Simulation summary

According to LAK + Landauer transport, the a fault with a vector of about [0 -0.15 0.33], which began as the W-rich antiphase boundary on (0 0 1) with displacement vector 1/3[0 0 1] in C11b WSi2 (remark: the same calculation in r2SCAN missed its lab check on pure metals' clean boundaries; it slid to another displacement vector as it relaxed; sensitive to the cell, as the crystal has few channels) has an area-normalized resistance of 7.58 fΩ m², a mean electron reflection probability of 49.0 % and a Landauer conductance per unit area of 0.06463 ×10¹⁵ S/m².
At the PBEsol ΔSCF on r2SCAN+rVV10 geometries level, an O atom (bonded to C and Al) of intact adsorbed Al(OMe)3 on α-cristobalite SiO2(101) with 4.9 single silanols per nm² (coverage 0.61 per nm²) (remark: not checked against measurements) shows a core-level O 1s binding-energy shift (relative to O bonded to C and Al in gaseous Al(OMe)3) of -0.82 eV.
At the a collision-limit estimate on ωB97M-V//PBE0-D3(BJ) level, the gas-phase reaction In(C5Me5) → In + C5Me5 (remark: not checked against measurements; spin-orbit coupling is treated only roughly) shows a log₁₀ of the upper-bound high-pressure-limit rate coefficient in s⁻¹ at 200 °C of -12.1, a log₁₀ of the upper-bound high-pressure-limit rate coefficient in s⁻¹ at 300 °C of -6.9 and a log₁₀ of the upper-bound high-pressure-limit rate coefficient in s⁻¹ at 400 °C of -3.3.
At the r2SCAN level, a Si dangling bond (backed by three Si, a centre of the Pb family) near the interface of SiO2 on (001)-oriented Si (1.0 Å into the Si from interface 1, Fermi level at the VBM of Si, against H2 molecules) (remark: one site in one model; not checked against measurements) shows a defect formation energy with the hydrogen-passivated site as the starting structure, charge 0 of 1.17 eV and a defect formation energy with the hydrogen-passivated site as the starting structure, charge -1 of 1.70 eV.
According to HSE06 on r2SCAN geometries, Si on an interstitial site at the 90° Lomer dislocation in silicon (Si) in Fd-3m (Burgers vector 1/2⟨110⟩, line along ⟨110⟩, glide plane (001), core structure: 5/7 ring, one defect per 15.4 Å of line) (remark: the same calculation in r2SCAN missed its lab check; the crystal between the cell's cores is strongly sheared) has a binding energy to the dislocation (positive = attractive) at a Fermi level 0.23 eV above the VBM of 1.31 eV and a binding energy to the dislocation (positive = attractive) at a Fermi level 0.93 eV above the VBM of 2.57 eV.
According to HSE06, the vacancy-magnesium pair (V_C–Mg_Si) in 4H-silicon carbide (4H polytype, charge -1, spin 1/2, on the hexagonal site of C and the quasi-cubic site of Si, about Cs symmetry, nucleus: Mg with 3 C at 2.09 to 2.12 Å, part of the defect, 3.0 Å from the atom with the most spin) (remark: the isotropic part lacks core polarization) has an isotropic part of the ²⁵Mg hyperfine tensor of 1.58 MHz and an axial component b of the ²⁵Mg hyperfine tensor (A_∥ = A_iso + 2b) of -0.30 MHz.
According to r2SCAN+rVV10, perovskite (SrTiO3)_4 containing 3 substitutional Ba at Sr positions (lowest arrangement found, (001) film clamped to the lattice of SrRuO3, space group P4mm) (remark: not checked against measurements; for one orientation of the dopants) has an oxygen character of the valence-band-edge states of 0.99 and a Ti contribution to the conduction band minimum of 0.96.
According to rev-vdW-DF2, incoming F atom adsorbed on Mo(110) with 3.6 F per nm² already on the surface (1.12 nm² cell) has a smallest bond length between F of the adsorbate and Mo of the surface of 2.11 angstrom.
According to rev-vdW-DF2, an ordered monolayer of the phosphonic acid C12H27O3P (R-PO(OH)2 → RPO3H* + H*, R = dodecyl, H* on a surface anion) on bare (-111) surface of the monoclinic polymorph of ZrO2 (2.25 molecules per nm², 1 per cell) (remark: this kind of calculation missed its lab check; such tilts were far too large; protons moved, so the layer isn't quite the equation's product) has a tilt angle of the tails relative to the surface normal of 67 degrees.
At the r2SCAN+rVV10 level, Sr-doped monoclinic Hf0.5Zr0.5O2 (P21/c) with Sr on 6.25% of cation sites and charge-compensating vacancies on 3.12% of O sites (clamped to the polar phase's (001) plane at -2% biaxial strain, in its own lowest orientation, one quasi-random Hf15Zr15Sr2O62 cell) shows a mean net Bader charge of Sr of 1.59 e, a mean net Bader charge of Hf of 2.71 e, a mean net Bader charge of Zr of 2.66 e and a mean net Bader charge of O of -1.35 e.
According to HSE06, a hydrogen interstitial (H_i) in cubic yttria (charge 0, spin 1/2, about C3 symmetry, nucleus: Y with 6 O at 2.27 to 2.29 Å, 4.38 Å from the atom with the most spin, mean of 3 alike) (remark: this charge is never the stable one; the isotropic part lacks core polarization) has an A_iso(⁸⁹Y) of -2.79 MHz and an anisotropic ⁸⁹Y hyperfine parameter b (A∥ = a + 2b) of -0.43 MHz.
According to rev-vdW-DF2, HCOO/W(110) (1.14 nm² cell) (remark: lies above a mixture of thinner and denser layers in rev-vdW-DF2) has a ΔE_f per adsorbate at θ = 2.6 nm⁻² (ref. H2O(g), CH4(g), H2(g)) of -0.21 eV, a ΔE_f per adsorbate at θ = 3.5 nm⁻² (ref. H2O(g), CH4(g), H2(g)) of -0.13 eV and a ΔE_f per adsorbate at θ = 5.3 nm⁻² (ref. H2O(g), CH4(g), H2(g)) of -0.19 eV.
According to ωB97M-V without VV10//ωB97X-D3(BJ), gaseous RhI4 (name: rhodium tetraiodide) has a net dipole moment of 0.51 D.
According to ωB97M-V//ωB97X-D3(BJ), the gas-phase dissociative electron attachment e⁻ + MoOCl(NEtMe) → MoOCl⁻ + NEtMe (remark: not checked against measurements; a ground state's spin is unsure) has a thermochemical threshold at 0 K of 1.80 eV.
At the scalar-relativistic r2SCAN level, an isolated pair of neutral He and N atoms (lowest electronic state found, head-on collision, by centre-of-mass energy) (remark: not checked against measurements) shows a r_min at 1 eV of 1.643 angstrom, a r_min at 3 eV of 1.330 angstrom, a r_min at 10 eV of 0.741 angstrom, a r_min at 30 eV of 0.548 angstrom, a r_min at 100 eV of 0.3747 angstrom and a r_min at 300 eV of 0.2347 angstrom.
At the r2SCAN+rVV10 level, Ca/Ta co-substituted wurtzite GaN with cation-site fractions of 4.17% Ca and 2.08% Ta (stress-free, one quasi-random Ga45Ca2TaN48 cell, uniform polarization reversal through the layered hexagonal structure) (remark: not checked against measurements) shows a ΔE_sw (switching barrier) of 425.3 meV per formula unit, an energy of the switched state referenced to the as-built state, dopants staying on the same sites of 0.8 meV per formula unit and a c-axis spontaneous polarization, half the polarization change on switching of 130.9 μC/cm².
According to r2SCAN, the hydrogen-magnesium pair (H_i–Mg_Hf) in monoclinic hafnia (charge -1, C1 symmetry, atom: the defect's H, with 1 O, 1 Mg and 1 Hf as neighbours) has a highest local vibrational mode (LVM) frequency with only this atom allowed to move of 3074 1/cm, an Einstein-oscillator wavenumber ν̃_E for one atom vibrating along its second-stiffest axis in an otherwise rigid lattice of 1158 1/cm and a lowest principal Einstein frequency of the atom with the rest of the lattice held fixed of 753 1/cm.
According to ωB97M-V without VV10//ωB97X-D3(BJ), gaseous SnMe3(dmp) (name: (3-dimethylaminopropyl)trimethyltin) has a net dipole moment of 1.88 D.
According to optB88-vdW//rev-vdW-DF2, the elementary step Rh(CH2CHCH2)3* + H* → Rh(CH2CHCH2)2* + CH3CHCH2* on Rh(211) (remark: this method puts whole depositions too far uphill) has a reaction energy with each species adsorbed separately of -0.91 eV.
According to HSE06-D3(BJ)//r2SCAN+rVV10, the etch step (*Si)SiCl3 + H(g) → *Si• + SiHCl3(g) (H• breaking the last Si-Si back bond; once the site has reacted with 2 Cl2) on 2×1-reconstructed Si0.5Ge0.5(100) surface, one Cl per dimer atom (1.22 nm² cell) (remark: not checked against measurements; includes the strain of a crowded layer; one random arrangement of the alloy; other bonds change too) has a ΔE_rxn (separated reactants → separated products) of -3.25 eV, an energy of reaction from the isolated reactants to the adsorbed products, without desorption of -3.64 eV and an E_des(product) of 0.39 eV.
At the PBEsol level, the band of the wag of NH2 bonded to Hf and Si (the lower in wavenumber of 2 such; one mode per cell) at the reacting site after the step N-HfCl3* + NH3 → N-HfCl2(NH2)* + HCl (earlier: HfCl4 binds at N-H and loses Cl as HCl) on β-Si3N4(0001) functionalized with NH2 at 6.0/nm² and NH at 6.0/nm² (1.5 nm² cell) (remark: such values missed their lab check in r2SCAN+rVV10; the product may have lower forms) shows a harmonic wavenumber of 845 1/cm.
At the HSE06 ΔSCF on r2SCAN+rVV10 geometries level, an N atom (bonded to 2 H and N) of intact adsorbed N2H4 on clean α-Al2O3(0001) surface (coverage 0.73 per nm²) (remark: not checked against measurements) shows a N 1s XPS chemical shift referenced to the N atom bonded to N and 2 H in the free N2H4 molecule of -0.06 eV.
At the r2SCAN+rVV10 level, the etch step *PtO + *O → PtO2(g) (the Pt is an adatom, and takes O from the terrace) on Pt(111) with 3.7×10¹⁴ O/cm² on its terrace (1.07 nm² cell) (remark: its electronic state is in doubt) shows a zero-point correction to the activation barrier of -0.03 eV and a zero-point contribution to ΔE_rxn to the separated products of -0.04 eV.
At the DD-PBE0 + transition-state theory with r2SCAN prefactors level, O vacancy in amorphous In–Ga–Zn–O with a cation ratio In:Ga:Zn of 3:1:2 (mean over samples) (remark: a learned potential made the glass; not checked against measurements) shows an E_a of defect diffusion in charge state +2, 100–400 °C of 1.44 eV.